Simulation summary

β-Ge3N4 in P63/m, substitutional P impurity at the N site (P_N) (site 2 of 2), 1 in 24 / DD-r²SCANH / calculated max. energy gap near EF: 2.660 eV / calculated energy gap between occupied and unoccupied states: 2.660 eV
CsLiTeCl6 in P312, neutral Cl vacancy, 27-atom cell / LC-ωPBE (remark: doubtful) / calculated max. energy gap near EF: 6.924 eV
monoclinic BeZnSe2 in Cm, neutral interstitial Cu atom (Cu_i), 32-atom cell / DFT-PBEsol (remark: doubtful: the moment doesn't fit the electron count, so bands are partly filled on this k-mesh) / calculated max. energy gap near EF: 1.775 eV / calculated energy gap between occupied and unoccupied states: 0.000 eV
rhombohedral ZnMn3O7 in R-3, neutral vacant O site (Vac_O) (next to 3 Mn), 44-atom cell / DD-PBE0 (remark: not the ground state; doubtful) / calculated max. energy gap near EF: 1.466 eV